Simulation summary

Q: What does DFT-r2SCAN give for CuLiH (space group P4/mmm, tetragonal) (with the lattice vectors of LiPdH)?
A: The mean density of states in a window of roughly ±0.2 eV centred on E<sub>F</sub> is 0.228 states/eV per atom, the average Fermi velocity is 8.709 10⁵ m/s, the Drude plasma energy ħω_p averaged over directions is 6.881 eV, the in-plane Drude plasma frequency is 7.214 eV, the bare c-axis plasma frequency ω<sub>p</sub>,c is 6.161 eV and the ρ × λ (directional average) is 9.527 10⁻¹⁶ Ω m².

Q: What does DFT-HSE06 give for TiNbNi2Zn2 (space group P-3m1) (-1% uniaxial strain along [1-100])?
A: The mean density of states in a window of roughly ±0.2 eV centred on E<sub>F</sub> is 0.357 states/eV per atom, the energy difference ΔE with respect to the unstrained lattice is 0.891 meV atom⁻¹ and the tension-positive uniaxial stress is -2.086 GPa.

Q: What does DFT-r2SCAN give for InGa<sub>4</sub>AsBi<sub>4</sub> (space group R3m, rhombohedral) (with the lattice vectors of InGa<sub>4</sub>AsSb<sub>4</sub>)?
A: The mean density of states in a window of roughly ±0.2 eV centred on E<sub>F</sub> is 0.081 states/eV per atom.

Task: estimate the r2SCAN+SOC result for Ga<sub>2</sub>ZnAgBa (space group I-4m2, tetragonal).
Answer: mean density of states in a window of roughly ±0.2 eV centred on E<sub>F</sub> 0.505 states/eV per atom